With PBEsol, we obtain for a Mn_Ti center in NbTa4TiC6 in Pmm2 (substitution level 1/4) a DOS within ~0.4 eV of E_F of 0.344 states/eV per atom, a spin polarisation of the electronic states near the Fermi level of 0.35 %, a total spin magnetic moment of the cell of 2.171 Bohr magnetons and a highest spin magnetic moment among all atomic sites of 2.154 Bohr magnetons. Calculations on Sc8C3O in R-3m with r2SCAN yield a DOS within ~0.4 eV of E_F of 0.592 states/eV per atom. With r2SCAN, we obtain for a Mg_Ti center in anatase (TiO2) (substitution level 1/10) a lattice parameter a of 3.800 Å, a cell parameter along the c axis of 9.560 Å, an average of the 6 shortest interatomic distances from the doping site of 2.053 Å and a relative change in volume per atom of 0.949 %. With r²SCAN+SOC, we obtain for the (100) surface of Ba2Rh in P42/mnm (10.7 Å film) a surface energy σ of 0.41 J/m2. With r2SCAN, we obtain for a Li_Ta center in MAX-phase GaTa2C (substitution level 1/16) a DOS within ~0.4 eV of E_F of 0.304 states/eV per atom. Calculations on Ni3AuInBi in P3m1 with HISS yield a DOS within ~0.4 eV of E_F of 0.318 states/eV per atom. Calculations on Al10Co2NbTi in I4/mmm with LDA (remark: doubtful: it includes the strain energy of another functional's geometry) yield an enthalpy of formation of -0.43 eV atom⁻¹. Calculations on a (101)-oriented Al5CuRh4 surface in P4/mmm (11.6 Å thick film) with optB88-vdW yield a DOS within ~0.2 eV of E_F of 0.398 states/eV per atom.